| compound | symmetry | system | method | remark | ⁶⁷Zn isotropic hyperfine interaction A_iso [MHz] | Zn-67 anisotropic HFCC A_dip (A∥ = A_iso + 2A_dip) [MHz] |
|---|---|---|---|---|---|---|
| diamond cubic Si | Fd-3m | Se on Si's site next to Zn on Si's site, charge +1, spin 1/2, about Cs symmetry, nucleus: Zn with 3 Si at 2.33 to 2.40 Å and 1 Se at 2.62 Å, part of the defect, 2.4 Å from the atom with the most spin | HSE06 hybrid DFT | probably depends on the cell's size; the isotropic part lacks core polarization | -22.6 | 10.3 |
| wurtzite ZnO | - | Tc incorporated on the Zn sublattice, charge +1, spin 2, about Cs symmetry, nucleus: Zn with 4 O at 1.93 to 2.03 Å, 2.99 Å from the atom with the most spin, mean of 2 alike | r2SCAN on HSE06 geometries | the isotropic part lacks core polarization | 4.51 | 0.12 |
| alpha-alumina | No. 167 | Zn-Y pair (Zn_Al–Y_Al), charge +2, spin 3/2, about C1 symmetry, nucleus: Zn with 4 O at 1.88 to 2.05 Å, part of the defect, 2.49 Å from the atom with the most spin | HSE06 hybrid DFT | the ground state is unsure; the isotropic part lacks core polarization | -8.90 | -0.57 |
| cassiterite (tin dioxide) | - | vacancy-Zn pair (v_O–Zn_Sn), charge +1, spin 1/2, about Cs symmetry, nucleus: Zn with 4 O at 1.93 to 2.07 Å, part of the defect, 2.3 Å from the atom with the most spin | PBEsol on HSE06 geometries | the isotropic part lacks core polarization | -6.74 | 0.14 |
| beta-gallium oxide | - | Zn-Mg pair (Zn_Ga–Mg_Ga), charge 0, spin 1, on the Ga site with 4 O at a mean 1.84 Å and the Ga site with 6 O at a mean 2.00 Å, about C1 symmetry, nucleus: Zn with 4 O at 1.86 to 2.01 Å, part of the defect, 1.98 Å from the atom with the most spin | HSE06 hybrid DFT | the ground state is unsure; the isotropic part lacks core polarization | -13.5 | 0.72 |
| baddeleyite (zirconia) | - | Zn on the Zr site (Zn_Zr), charge -1, spin 1/2, about C1 symmetry, nucleus: Zn with 3 O at 2.00 to 2.05 Å, part of the defect, 2.6 Å from the atom with the most spin | HSE06 hybrid DFT | this charge is never the stable one; the isotropic part lacks core polarization | -12.5 | 0.96 |
| IGZO | No. 10 | vacancy-vacancy pair (v_O–v_O), Ga and Zn ordered in rows, charge +1, spin 1/2, on the O site with 3 In and 1 Zn at a mean 2.12 Å and the O site with 3 In and 1 Zn at a mean 2.12 Å, about C2h symmetry, nucleus: Zn with 4 O at 1.93 to 2.17 Å, 3.75 Å from the atom with the most spin, mean of 2 alike | r2SCAN on HSE06 geometries | this charge is never the stable one; the isotropic part lacks core polarization | 18.6 | 2.14 |
| α-gallium nitride | - | Zn-F pair (Zn_Ga–F_N), charge 0, spin 1/2, about C1 symmetry, nucleus: Zn with 3 N at 1.96 to 1.98 Å and 1 F at 2.20 Å, part of the defect, 3.43 Å from the atom with the most spin | PBEsol on HSE06 geometries | this charge is never the stable one; the isotropic part lacks core polarization | 5.12 | 1.40 |